formula, case, functional, remark, distance from 4-fold coordinated aluminum to the nearest selenium atom [angstrom], largest Al–Se interatomic distance for Al with 4 neighbours [angstrom], Al–Te bond length at 6-coordinated Al [angstrom], Al–Se bond length at 6-coordinated Al [angstrom]
monolayer Al₂Se₂Te in the α-In₂Se₃ structure with atomic sequence Se–Al–Se–Al–Te from bottom to top, "geometry optimized from a polar guess, CN 4 metal at the bottom and CN 6 metal at the top", r2SCAN+rVV10, not checked against measurements, 2.31, 2.47, 2.66, 2.72